Computed values

## tetragonal V₆Ga₂C [I4/mmm, #139], (100)-plane biaxial strain: -1.5%
r2SCAN results
remark: doubtful: the cells may differ in a second way, such as a distortion that only some of them made, so their differences needn't come from the stated change
out-of-plane strain ε⊥ for the (100) orientation: 2.857 %

## triclinic C₈H₆N₂O₂Se₄ [P1̄, #2], (100)-plane biaxial strain: +1.6%
r²SCAN+D3(BJ) results
out-of-plane strain ε⊥ for the (100) orientation: -1.719 %